DFT results

AuCd-type IrMo by DFT (r2SCAN) (remark: not checked against measurements) → specific Sharvin conductance, (001) plane 0.894 ×10¹⁵ S/m², specific Sharvin conductance, (100) plane 1.11 ×10¹⁵ S/m², specific Sharvin conductance, (010) plane 1.14 ×10¹⁵ S/m², specific Sharvin conductance, (110) plane 1.18 ×10¹⁵ S/m², specific Sharvin conductance, (101) plane 1.05 ×10¹⁵ S/m², specific Sharvin conductance, (011) plane 1.11 ×10¹⁵ S/m²
Pb2Mg2Ba (P4/nmm), geometry optimized at the r²SCAN level by r2SCAN with spin–orbit coupling → specific Sharvin conductance, (001) plane 0.0432 ×10¹⁵ S/m², specific Sharvin conductance, (100) plane 0.281 ×10¹⁵ S/m², specific Sharvin conductance, (110) plane 0.239 ×10¹⁵ S/m², specific Sharvin conductance, (101) plane 0.261 ×10¹⁵ S/m², specific Sharvin conductance, (111) plane 0.231 ×10¹⁵ S/m²
IrHfGe (Pnma), r2SCAN-relaxed structure, b < a < c by r2SCAN with spin–orbit coupling → specific Sharvin conductance, (111) plane 0.353 ×10¹⁵ S/m²
CaAl4 (I4/mmm) by RPBE (remark: not checked against measurements) → specific Sharvin conductance, (001) plane 0.255 ×10¹⁵ S/m², specific Sharvin conductance, (100) plane 0.467 ×10¹⁵ S/m², specific Sharvin conductance, (110) plane 0.471 ×10¹⁵ S/m², specific Sharvin conductance, (101) plane 0.445 ×10¹⁵ S/m², specific Sharvin conductance, (111) plane 0.459 ×10¹⁵ S/m², average Sharvin conductance per unit area over all plane orientations 0.406 ×10¹⁵ S/m²
In4IrBa (Pmma), r2SCAN-relaxed structure, b < c < a by DFT (r2SCAN) → specific Sharvin conductance, (111) plane 0.295 ×10¹⁵ S/m²
BiBa2Sb2 (Immm), r²SCAN geometry, a < b < c setting by hybrid DFT (HSE06) (remark: without dispersion, so weakly bound layers or chains may lie too far apart) → specific Sharvin conductance, (111) plane 0.286 ×10¹⁵ S/m²
Heusler SnZrNi2, geometry optimized at the r²SCAN level by r2SCAN with spin–orbit coupling → specific Sharvin conductance, (001) plane 0.526 ×10¹⁵ S/m², specific Sharvin conductance, (110) plane 0.540 ×10¹⁵ S/m², specific Sharvin conductance, (111) plane 0.563 ×10¹⁵ S/m²
Ga3Ni2 (P-3m1) by RPBE (remark: not checked against measurements) → specific Sharvin conductance, (0001) plane 0.437 ×10¹⁵ S/m², specific Sharvin conductance, (10-10) plane 0.587 ×10¹⁵ S/m², specific Sharvin conductance, (11-20) plane 0.574 ×10¹⁵ S/m², specific Sharvin conductance, (10-11) plane 0.560 ×10¹⁵ S/m², average Sharvin conductance per unit area over all plane orientations 0.546 ×10¹⁵ S/m²
Pd2LaSb2 (P4/nmm), geometry optimized at the r²SCAN level by DFT-PBEsol → specific Sharvin conductance, (001) plane 0.250 ×10¹⁵ S/m², specific Sharvin conductance, (100) plane 0.386 ×10¹⁵ S/m², specific Sharvin conductance, (110) plane 0.373 ×10¹⁵ S/m², specific Sharvin conductance, (101) plane 0.377 ×10¹⁵ S/m², specific Sharvin conductance, (111) plane 0.366 ×10¹⁵ S/m²
bct In by DFT (r2SCAN) (remark: not checked against measurements) → specific Sharvin conductance, (001) plane 1.08 ×10¹⁵ S/m², specific Sharvin conductance, (100) plane 0.965 ×10¹⁵ S/m², specific Sharvin conductance, (110) plane 1.04 ×10¹⁵ S/m², specific Sharvin conductance, (101) plane 1.02 ×10¹⁵ S/m², specific Sharvin conductance, (111) plane 1.02 ×10¹⁵ S/m², average Sharvin conductance per unit area over all plane orientations 1.02 ×10¹⁵ S/m²
Y3Ag3Ga8 (Immm), r2SCAN structure, axes a < b < c by hybrid DFT (HSE06) → specific Sharvin conductance, (111) plane 0.234 ×10¹⁵ S/m²
AgO (P42/mmc), geometry optimized at the r²SCAN level by LAK → specific Sharvin conductance, (001) plane 0.505 ×10¹⁵ S/m², specific Sharvin conductance, (100) plane 0.340 ×10¹⁵ S/m², specific Sharvin conductance, (110) plane 0.354 ×10¹⁵ S/m², specific Sharvin conductance, (101) plane 0.419 ×10¹⁵ S/m², specific Sharvin conductance, (111) plane 0.401 ×10¹⁵ S/m²
YRu2Si2 (I4/mmm), r2SCAN structure by LAK → specific Sharvin conductance, (001) plane 0.674 ×10¹⁵ S/m², specific Sharvin conductance, (100) plane 0.524 ×10¹⁵ S/m², specific Sharvin conductance, (110) plane 0.497 ×10¹⁵ S/m², specific Sharvin conductance, (101) plane 0.553 ×10¹⁵ S/m², specific Sharvin conductance, (111) plane 0.502 ×10¹⁵ S/m²
CsCl-type InRh (Pm-3m), geometry optimized at the r²SCAN level by LAK (remark: the lattice has imaginary phonons at 295 K in one or more functionals) → specific Sharvin conductance, (001) plane 0.562 ×10¹⁵ S/m², specific Sharvin conductance, (110) plane 0.510 ×10¹⁵ S/m², specific Sharvin conductance, (111) plane 0.525 ×10¹⁵ S/m²
CrB-type CaSi by r2SCAN with spin–orbit coupling (remark: not checked against measurements) → specific Sharvin conductance, (001) plane 0.302 ×10¹⁵ S/m², specific Sharvin conductance, (100) plane 0.229 ×10¹⁵ S/m², specific Sharvin conductance, (010) plane 0.160 ×10¹⁵ S/m², specific Sharvin conductance, (110) plane 0.228 ×10¹⁵ S/m², specific Sharvin conductance, (101) plane 0.279 ×10¹⁵ S/m², specific Sharvin conductance, (011) plane 0.289 ×10¹⁵ S/m²
Li2RhGa (F-43m) by r2SCAN with spin–orbit coupling (remark: not checked against measurements) → specific Sharvin conductance, (001) plane 0.806 ×10¹⁵ S/m², specific Sharvin conductance, (110) plane 0.763 ×10¹⁵ S/m², specific Sharvin conductance, (111) plane 0.764 ×10¹⁵ S/m², average Sharvin conductance per unit area over all plane orientations 0.781 ×10¹⁵ S/m²
Ni2HfSi2 (I4/mmm) by LAK (remark: not checked against measurements) → specific Sharvin conductance, (001) plane 0.905 ×10¹⁵ S/m², specific Sharvin conductance, (100) plane 0.685 ×10¹⁵ S/m², specific Sharvin conductance, (110) plane 0.651 ×10¹⁵ S/m², specific Sharvin conductance, (101) plane 0.730 ×10¹⁵ S/m², specific Sharvin conductance, (111) plane 0.664 ×10¹⁵ S/m², average Sharvin conductance per unit area over all plane orientations 0.761 ×10¹⁵ S/m²
Cd2PtBa (Cmcm), DFT-r2SCAN optimised structure, a0 < c0 < b0 by DFT-PBEsol → specific Sharvin conductance, (001) plane 0.403 ×10¹⁵ S/m², specific Sharvin conductance, (100) plane 0.433 ×10¹⁵ S/m², specific Sharvin conductance, (010) plane 0.263 ×10¹⁵ S/m², specific Sharvin conductance, (110) plane 0.420 ×10¹⁵ S/m², specific Sharvin conductance, (101) plane 0.434 ×10¹⁵ S/m², specific Sharvin conductance, (011) plane 0.377 ×10¹⁵ S/m²
Pt3Zr5 (P63/mcm), geometry optimized at the r²SCAN level by hybrid DFT (HSE06) → specific Sharvin conductance, (0001) plane 0.459 ×10¹⁵ S/m², specific Sharvin conductance, (10-10) plane 0.207 ×10¹⁵ S/m², specific Sharvin conductance, (11-20) plane 0.206 ×10¹⁵ S/m², specific Sharvin conductance, (10-11) plane 0.419 ×10¹⁵ S/m²
Co2YB2 (I4/mmm), geometry optimized at the r²SCAN level by DFT-PBEsol → specific Sharvin conductance, (001) plane 0.683 ×10¹⁵ S/m², specific Sharvin conductance, (100) plane 0.423 ×10¹⁵ S/m², specific Sharvin conductance, (110) plane 0.474 ×10¹⁵ S/m², specific Sharvin conductance, (101) plane 0.477 ×10¹⁵ S/m², specific Sharvin conductance, (111) plane 0.483 ×10¹⁵ S/m²
η-Sn4Au (Ccce), after r2SCAN structural relaxation, unit cell with c < a < b by DFT-PBEsol → specific Sharvin conductance, (001) plane 0.532 ×10¹⁵ S/m², specific Sharvin conductance, (100) plane 0.588 ×10¹⁵ S/m², specific Sharvin conductance, (010) plane 0.542 ×10¹⁵ S/m², specific Sharvin conductance, (110) plane 0.594 ×10¹⁵ S/m², specific Sharvin conductance, (101) plane 0.561 ×10¹⁵ S/m², specific Sharvin conductance, (011) plane 0.545 ×10¹⁵ S/m²
Co2CaSi2 (I4/mmm) by LAK (remark: not checked against measurements) → specific Sharvin conductance, (001) plane 0.543 ×10¹⁵ S/m², specific Sharvin conductance, (100) plane 0.422 ×10¹⁵ S/m², specific Sharvin conductance, (110) plane 0.410 ×10¹⁵ S/m², specific Sharvin conductance, (101) plane 0.446 ×10¹⁵ S/m², specific Sharvin conductance, (111) plane 0.419 ×10¹⁵ S/m², average Sharvin conductance per unit area over all plane orientations 0.459 ×10¹⁵ S/m²
fluorite-type Ga2Au by r2SCAN with spin–orbit coupling (remark: not checked against measurements) → specific Sharvin conductance, (001) plane 0.649 ×10¹⁵ S/m², specific Sharvin conductance, (110) plane 0.661 ×10¹⁵ S/m², specific Sharvin conductance, (111) plane 0.688 ×10¹⁵ S/m², average Sharvin conductance per unit area over all plane orientations 0.666 ×10¹⁵ S/m²
In8IrLa2 (P4/mmm), geometry optimized at the r²SCAN level by r2SCAN with spin–orbit coupling → specific Sharvin conductance, (001) plane 0.249 ×10¹⁵ S/m², specific Sharvin conductance, (100) plane 0.442 ×10¹⁵ S/m², specific Sharvin conductance, (110) plane 0.465 ×10¹⁵ S/m², specific Sharvin conductance, (101) plane 0.430 ×10¹⁵ S/m², specific Sharvin conductance, (111) plane 0.453 ×10¹⁵ S/m²